According to DFT (r2SCAN), orthorhombic GaRh6Mg5 (Immm) has a ρλ along the worst axis of 10.6 ×10⁻¹⁶ Ω m².
At the DFT (r2SCAN) level, Co5Ni (Amm2) shows a ρλ along the worst axis of 10.0 ×10⁻¹⁶ Ω m² and a spin polarization of the current of 66 %.
At the DFT (r2SCAN) level, Lu5Si3 (P63/mcm) shows a ρλ along the worst axis of 39.4 ×10⁻¹⁶ Ω m².
At the DFT (r2SCAN) level, tetragonal In4Mg4La5 (I4/m) shows a ρλ along the worst axis of 41.1 ×10⁻¹⁶ Ω m² and a spin polarization of the current of -1 %.
According to DFT (r2SCAN), trigonal Au6PdCa2 (P-3m1) has a ρλ along the worst axis of 21.4 ×10⁻¹⁶ Ω m².
At the DFT (r2SCAN) level, tetragonal Zn2Ni9V (P4/mmm) shows a ρλ along the worst axis of 27.7 ×10⁻¹⁶ Ω m² and a spin polarization of the current of -1 %.
At the r2SCAN+rVV10 level, rhombohedral Y4Se3 (R-3m) shows a ρλ along the worst axis of 53.6 ×10⁻¹⁶ Ω m².
At the DFT (r2SCAN) level, orthorhombic Ga2ZnSr (Pnma) shows a ρλ along the worst axis of 53.7 ×10⁻¹⁶ Ω m².
According to DFT (r2SCAN), tetragonal AuPd3Ni2 (P4/mmm) has a ρλ along the worst axis of 11.5 ×10⁻¹⁶ Ω m² and a spin polarization of the current of 46 %.
According to DFT (r2SCAN), tetragonal Al3CuRh2 (P4/mmm) has a ρλ along the worst axis of 19.1 ×10⁻¹⁶ Ω m².
According to DFT (r2SCAN), trigonal PtNiSr6 (P-31c) has a ρλ along the worst axis of 52.5 ×10⁻¹⁶ Ω m² and a spin polarization of the current of 2 %.
At the DFT (r2SCAN) level, rhombohedral RhV3Zr2 (R-3m) shows a ρλ along the worst axis of 23.2 ×10⁻¹⁶ Ω m².
According to DFT (r2SCAN), hexagonal CuNiMg4 (P6_222) has a ρλ along the worst axis of 17.3 ×10⁻¹⁶ Ω m².
According to DFT (r2SCAN), orthorhombic Cr3WV (Cmcm) has a ρλ along the worst axis of 30.2 ×10⁻¹⁶ Ω m².
At the DFT (r2SCAN) level, Sc5Co2Zn (I4/mcm) shows a ρλ along the worst axis of 31.4 ×10⁻¹⁶ Ω m².
At the DFT (r2SCAN) level, monoclinic Sn2PtSr (P2_1/m) shows a ρλ along the worst axis of 28.9 ×10⁻¹⁶ Ω m².
According to DFT (r2SCAN), monoclinic Pt3Pd4Mn2 (C2/m) has a ρλ along the worst axis of 20.5 ×10⁻¹⁶ Ω m².
At the DFT (r2SCAN) level, tetragonal Pd6FeTa (P4/mmm) shows a ρλ along the worst axis of 37.7 ×10⁻¹⁶ Ω m².
According to DFT (r2SCAN), tetragonal Ir2MgSc3 (P4/mmm) has a ρλ along the worst axis of 23.9 ×10⁻¹⁶ Ω m².
At the DFT (r2SCAN) level, hexagonal VNbCP (P-6m2) shows a ρλ along the worst axis of 15.1 ×10⁻¹⁶ Ω m².
At the DFT (r2SCAN) level, monoclinic Pd3Sc2Ge2 (C2/m) shows a ρλ along the worst axis of 27.3 ×10⁻¹⁶ Ω m².
At the DFT (r2SCAN) level, BaMg3Zn2 (P6/mmm) shows a ρλ along the worst axis of 33.3 ×10⁻¹⁶ Ω m².
According to DFT (r2SCAN), orthorhombic Ni4La3Sb4 (Immm) has a ρλ along the worst axis of 87.4 ×10⁻¹⁶ Ω m².
According to DFT (r2SCAN), Hf4PtN2 (Cmcm) has a ρλ along the worst axis of 35.0 ×10⁻¹⁶ Ω m².